First-principles data

Compound	System	Method	Remark	Result
unsupported 6-cation-layer HfO$_{2}$ (101) slab cleaved from the tetragonal P42/nmc phase	indexed on a 3.6 × 3.6 × 5.2 Å cell, bare, doped with 1 Al for Hf and 1 F for O per 45 Å² cell, dopants in the middle layers	PBEsol on r2SCAN+rVV10 geometries	not checked against measurements; the doped film is only metastable	solution energy (taking up corundum and HF and giving off monoclinic HfO2 and H2O) 0.168 eV per Al; magnitude of the change on doping in the vacuum-level step 0.16 eV
freestanding (100)-oriented ZrO$_{2}$ thin film 6 cation layers thick, cut from the ferroelectric orthorhombic Pca2_1 phase	polar axis c, 1×2 cell, bare, doped with 1 Al for Zr and 1 interstitial H per 51 Å² cell, dopants in the outermost cation layer	LDA on r2SCAN+rVV10 geometries	not checked against measurements; the doped film is only metastable	solution energy (taking up corundum and H2O and giving off monoclinic ZrO2) -1.079 eV per Al; change on doping in the vacuum-level step (face near the dopants minus far face) -0.10 eV